DFT results

ordered Cd0.5Zn0.5S (#115) was studied in DFT-PBEsol, where its lattice constant a equals 3.934 Å, its lattice constant c equals 11.33 Å, its density equals 4.583 g/cm³ and its mean distance to the nearest neighbour equals 2.404 Å.
TiVB2 (#123) was studied in DFT-PBE, where its density of states within about 0.2 eV of the Fermi level equals 0.379 states/eV per atom and its mean Fermi velocity equals 5.922 10⁵ m/s.
Within DFT-PBEsol, zinc oxide ((0001) biaxial strain, ε = -1%) is found to have a bulk modulus of 153 GPa. Experimentally, unstrained ZnO (P63mc) has a bulk modulus of 141.4 GPa.
perovskite potassium magnesium fluoride (P = 9 GPa) was studied in PW91, where its electron effective mass equals 0.52 electron masses.
Within DFT-PBEsol, alpha-tin (#227) ((001) biaxial strain, ε = -0.5%) is found to have a density of 5.688 g/cm³, a mean distance to the nearest neighbour of 2.824 Å, a shortest distance from Sn to its first shell of neighbours of 2.824 Å and a longest distance from Sn to its first shell of neighbours of 2.824 Å. As measured, unstrained Sn (gray tin, Fd-3m) has a density of 5.765 g/cm³.
ordered Na0.75Li0.25Cl (#221) was studied in PET-OMAD-S (machine-learned potential), where its formation energy equals -1.82 eV per atom.
B3 aluminum phosphide was studied in PET-OMat-S+D3(BJ) (machine-learned potential) (remark: without LO-TO splitting), where its highest zone-center phonon equals 443 cm⁻¹. In the lab, it shows a zone-centre TO phonon of 439 cm⁻¹ (sphalerite, 298 K).
zinc-blende AlAs (F-43m) (+0.5% uniaxial strain along [001]) was studied in PBEsol on HSE06 bands with spin–orbit coupling, where its electron mobility at 300 K (mean over directions) equals 453.6 cm²/(V s), its electron mobility at 300 K (along the stress) equals 548.2 cm²/(V s), its electron mobility at 300 K (across the stress, on average) equals 406.2 cm²/(V s), its hole mobility at 300 K (mean over directions) equals 190.4 cm²/(V s), its hole mobility at 300 K (along the stress) equals 182.0 cm²/(V s) and its hole mobility at 300 K (across the stress, on average) equals 194.7 cm²/(V s). As measured, unstrained AlAs (zincblende, F-43m) has an electron mobility of 294 cm²/(V s) (300 K, drift mobility) and a hole mobility of 105 cm²/(V s).
Within DFT-PBE, scandium dihydride (#225) (using the LuH2 cell parameters) is found to have a lowest optical phonon at the zone centre (negative if imaginary) of 777.4 cm⁻¹.
NaMgAs (#129) was studied in PET-OMAD-S+D3(BJ) (machine-learned potential), where its formation energy equals -0.64 eV per atom.
Within PET-OMAD-S (machine-learned potential), InGaB2N4 (I-4) (remark: without LO-TO splitting) is found to have a highest zone-center phonon of 845 cm⁻¹.
Within DFT-PBEsol, CdHgSSe (P3m1) is found to have an elastic constant C44 of 12.38 GPa, a Poisson's ratio (Hill average) of 0.376, a longitudinal speed of sound in a polycrystal of 3.390 km/s, a transverse speed of sound in a polycrystal of 1.509 km/s and an elastic Debye temperature of 169.3 K.